DFT results

We ran DFT (PBEsol) on the Ruddlesden-Popper form of Ba₃Hf₂O₇ ((001) film at -2% biaxial strain, space group Ccce, the ideal Ruddlesden-Popper cell's axes a ≤ b, single domain at 0 K and fixed strain) (remark: not checked against measurements) and found that its effective out-of-plane k value over ±1 MV/cm is 25.4, its field-induced polarization perpendicular to the film at 1 MV/cm is 2.16 μC/cm² and its capacitive energy density at 1 MV/cm (E ⊥ film plane) is 1.08 J/cm³.